According to r2SCAN, Cl substituting for C in Ti3CN2 (P21/m) (1 in 4) has a lattice constant a of 4.336 Å, a lattice constant b of 4.330 Å, a lattice constant c of 6.836 Å, a mean distance from the doped site to its 6 nearest neighbours of 2.380 Å and a change in volume per atom of 4.718 %.
At the MACE-MPA-0 (machine-learned potential) level, trigonal Zr2Pd3NiAl2 (P3m1) shows an elastic constant C44 of 53.22 GPa, a Poisson's ratio (Hill average) of 0.323, a longitudinal speed of sound in a polycrystal of 5.347 km/s, a transverse speed of sound in a polycrystal of 2.734 km/s and an elastic Debye temperature of 356.3 K.
According to HSE06, a (11-20)-oriented surface of trigonal MgCuAs (P3m1) (4.1 Å thin film) has a computed band gap of 1.3 eV.
At the PBEsol level, a Cd_Tl center in a sheet of CaTlI3 (site fraction 1/6) (remark: doubtful) shows an ionization energy of 4.4 eV.
According to HSE06, a V_Si^{0} center (site 2 of 5) in monoclinic WTi7Si5Ge3 (Pm) (cell size N_atoms = 32) has a density of states within about 0.4 eV of the Fermi level of 0.466 states/eV per atom.
According to optPBE-vdW, monoclinic PdGeBi (C2/m) (remark: doubtful: it includes the strain energy of another functional's geometry) has a formation energy of -0.2 eV/atom.
According to HISS, tetragonal SrFeB (P4/nmm) has a density of states within about 0.4 eV of the Fermi level of 0.420 states/eV per atom, a spin polarisation near the Fermi level of 9.36 % and a largest spin moment on one atom of 1.808 μB.
At the r2SCAN+D4 level, the (001) surface of LiCdBO3 (P-1) (11.0 Å film) shows an ionization energy of 6.2 eV.
At the MS-PBEl level, a (11-20)-oriented surface of rhombohedral BaCa6 (R-3) (8.2 Å thin film) shows a work function of 2.6 eV.
According to optB88-vdW, rhombohedral Sc4Ir2Rh (R-3m) (remark: doubtful: it includes the strain energy of another functional's geometry) has a formation energy of -1.0 eV/atom.
According to HSE06, orthorhombic Li2RaGeTe2Se2 (Fmm2) has a formation energy of -1.1 eV/atom.
At the BLYP level, tetragonal HfMoO4 (I41/amd) shows a largest spin moment on one atom of 1.727 μB.
At the HSE06 level, a (100)-oriented surface of tetragonal Y5NiSe4 (I4/m) (8.9 Å thin film) (remark: doubtful: it includes the strain energy of another functional's geometry) shows a surface energy of 1.0 J/m2.
According to PBEsol, a P_Fe^{0} center in filled skutterudite EuFe4P12 (cell size N_atoms = 34) has a mean outward shift of the defect site's first shell of neighbours of 0.156 Å and a largest shift of a host atom of 0.163 Å.
At the LDA level, HfTaC2 (P4/nmm) shows a density of states within about 0.2 eV of the Fermi level of 0.270 states/eV per atom.
According to r2SCAN, CaSc4Pd5 (P4/mmm) has a density of states within about 0.2 eV of the Fermi level of 0.537 states/eV per atom.
According to PBEsol, a Ga_Si center (site 2 of 3) in tetragonal Ru7Ge2Si5 (P4/mmm) (10% Ga doping) has a density of states within about 0.4 eV of the Fermi level of 0.188 states/eV per atom.
According to HSE06, a (100)-oriented surface of orthorhombic CoNiGe (Pmc21) (9.4 Å thin film) has a computed band gap of 0.0 eV.
At the r2SCAN+SOC level, Ta3NbAs4Se4 (C2) shows a volume of 19 Å³/atom.
At the HSE06 level, a (010)-oriented surface of monoclinic K2HgTe2 (C2/m) (10.6 Å thin film) shows a computed band gap of 2.5 eV.
According to TPSSh, a Li_i^{0} center in orthorhombic TiPtSi (Pnma) (cell size N_atoms = 24) (remark: doubtful) has a net spin moment of the cell of 0.000 μB and a largest spin moment on one atom of 0.001 μB.
At the HISS level, the (11-20) surface of CaBSi (P-6m2) (10.6 Å film) (remark: doubtful: it includes the strain energy of another functional's geometry) shows a surface energy of 1.6 J/m2.
According to AK13, a Ru_Cu center in chalcopyrite copper aluminum ditelluride (site fraction 1/8) has a net spin moment of the cell of 3.001 μB and a largest spin moment on one atom of 2.073 μB.
According to HSE06, a Mg_Zn center in cubic NiZnAs (F-43m) (site fraction 1/8) has a density of states within about 0.4 eV of the Fermi level of 0.344 states/eV per atom.